Simulation summary

Formula  Symmetry  Functional  Volume [Å³/atom]
Mg₄Pt₃Cd  No. 123  PET-OMat-S (machine-learned potential)  17
ZnIn2SnAs4  I-42m  r²SCAN  27
ScYAl2O6  P-3m1  MACE-MPA-0 (machine-learned potential)  11
CaLaSe₂  No. 123  HSEsol+SOC  27